rock salt-structured NaF(110) covered by W(110) / r²SCAN+rVV10 / spacing 2.36 Å
Pd(111) on LaOCl(001) (matlockite structure) / r²SCAN+rVV10 / spacing 2.35 Å
Sr-terminated orthorhombic perovskite-structured SrZrO₃(101) covered by In(101) / r²SCAN+rVV10 / spacing 2.76 Å
rutile-structured ZnF₂(100) covered by Ti(0001) / r²SCAN+rVV10 (remark: the interface didn't stay intact) / spacing 1.20 Å
Pd(001) on AlN(11−20) (wurtzite structure) / r²SCAN+rVV10 / spacing 2.04 Å
wurtzite-structured ZnO(112̄0) covered by Au(111) / r²SCAN+rVV10 / spacing 2.34 Å
Rh(001) on SrHfO3(001) (orthorhombic perovskite structure) / r²SCAN+rVV10 / spacing 1.55 Å
anti-anatase-structured Mo₂N(001) covered by Ir(001) / r²SCAN+rVV10 / spacing 1.95 Å
K(110) on TiO2-ended SrTiO3(001) (cubic perovskite structure) / r²SCAN+rVV10 / spacing 1.81 Å
orthorhombic perovskite-structured CaZrO₃(001) covered by In(101) / r²SCAN+rVV10 / spacing 2.33 Å
Ru(0001) on Al-ended Ti2AlC(0001) (211 MAX structure) / r²SCAN+rVV10 / spacing 2.02 Å
ilmenite-structured ZnTiO₃(0001) covered by Ru(0001) / r²SCAN+rVV10 / spacing 1.98 Å